α-cristobalite SiO2(101) with 4.9 F per nm², N atom (bonded to 2 C and Si, and to Si of the surface) of intact adsorbed SiMe3(NMe2), coverage 0.61 per nm² by PBEsol ΔSCF on r2SCAN+rVV10 geometries (remark: its lab check passed, but had no case like this) → N 1s BE (vs. E_vac of the adsorbate-free surface, one-point calibration to experiment) 405.90 eV
low-density amorphous InGaZnO4 (5.53 g/cm³), O atom (bonded to 1 Ga and 2 Zn at 1.81 to 1.95 Å), quenched, defect-free, sample ID 7 by HSE06 on r2SCAN geometries (remark: such values missed their lab check; a learned potential made the glass) → NQCC C_Q for ¹⁷O 3.58 MHz